Calculated properties

Crystal, Symmetry, Functional, Result
SnGeMoSiO6, R3, rVV10, single-crystal elastic constant C13 17.30 GPa; single-crystal elastic constant C33 32.26 GPa; single-crystal elastic constant C44 9.94 GPa; highest Γ-point phonon frequency of the simulation cell 650.8 cm^-1; maximum spin magnetic moment on a single atom 1.222 μ_B; Hill-averaged Poisson ratio 0.348
LuInW2O8, "P-3m1, #164", GGA-PBEsol, single-crystal elastic constant C13 20.24 GPa; single-crystal elastic constant C33 38.75 GPa; single-crystal elastic constant C44 9.50 GPa; Hill-averaged Poisson ratio 0.330; polycrystalline longitudinal elastic wave velocity vl 3.067 km s⁻¹; polycrystalline transverse sound velocity 1.546 km s⁻¹
CaSnTe2, "R-3m, #166", GGA-PBEsol, single-crystal elastic constant C13 33.88 GPa; single-crystal elastic constant C33 66.77 GPa; single-crystal elastic constant C44 38.62 GPa; Hill-averaged Poisson ratio 0.260; polycrystalline longitudinal elastic wave velocity vl 3.742 km s⁻¹; polycrystalline transverse sound velocity 2.130 km s⁻¹
LiBaBi, "P-6m2, #187", rev-vdW-DF2, single-crystal elastic constant C13 10.27 GPa; single-crystal elastic constant C33 55.67 GPa; single-crystal elastic constant C44 14.98 GPa; Hill-averaged Poisson ratio 0.214; polycrystalline longitudinal elastic wave velocity vl 3.033 km s⁻¹; polycrystalline transverse sound velocity 1.830 km s⁻¹
BaMgPdCd, "R3m, #160", HSEsol, single-crystal elastic constant C13 17.49 GPa; single-crystal elastic constant C33 51.96 GPa; single-crystal elastic constant C44 10.04 GPa; Hill-averaged Poisson ratio 0.325; polycrystalline longitudinal elastic wave velocity vl 3.132 km s⁻¹; polycrystalline transverse sound velocity 1.596 km s⁻¹
Zr2Sn, "I4/mmm, #139", GGA-PBEsol, single-crystal elastic constant C13 83.00 GPa; single-crystal elastic constant C33 141.5 GPa; single-crystal elastic constant C44 73.63 GPa; Hill-averaged Poisson ratio 0.315
Li2SrS2, P-3m1, GGA-PBEsol, single-crystal elastic constant C13 28.52 GPa; single-crystal elastic constant C33 93.59 GPa; single-crystal elastic constant C44 36.25 GPa; Hill-averaged Poisson ratio 0.217; polycrystalline longitudinal elastic wave velocity vl 5.737 km s⁻¹; polycrystalline transverse sound velocity 3.449 km s⁻¹
ScPtCd, "I4mm, #107", GGA-PBEsol, single-crystal elastic constant C13 85.56 GPa; single-crystal elastic constant C33 163.5 GPa; single-crystal elastic constant C44 61.43 GPa; directionally averaged bare plasma frequency 3.875 eV; free-carrier plasma energy in the ab plane 4.405 eV; c-axis Drude plasma frequency 2.498 eV
LiZn2InO4, I-42m, HSE, single-crystal elastic constant C13 93.29 GPa; single-crystal elastic constant C33 144.0 GPa; single-crystal elastic constant C44 60.66 GPa; Hill-averaged Poisson ratio 0.343
BaEu3Zn2, "P4mm, #99", r²SCAN, single-crystal elastic constant C13 10.80 GPa; single-crystal elastic constant C33 25.24 GPa; single-crystal elastic constant C44 14.47 GPa; maximum spin magnetic moment on a single atom 7.074 μ_B; Hill-averaged Poisson ratio 0.202; polycrystalline longitudinal elastic wave velocity vl 2.509 km s⁻¹
TiSiC2, "R3m, #160", HISS, single-crystal elastic constant C13 105.5 GPa; single-crystal elastic constant C33 436.8 GPa; single-crystal elastic constant C44 39.80 GPa; Hill-averaged Poisson ratio 0.321
AgYPd2, "P4/mmm, #123", GGA-PBEsol, single-crystal elastic constant C13 85.94 GPa; single-crystal elastic constant C33 210.2 GPa; single-crystal elastic constant C44 50.54 GPa; directionally averaged bare plasma frequency 4.385 eV; free-carrier plasma energy in the ab plane 4.530 eV; c-axis Drude plasma frequency 4.081 eV